HISS gives La$_3$Cu$_2$Sn$_4$ (C2/m) a calculated bandgap of 0.00 eV.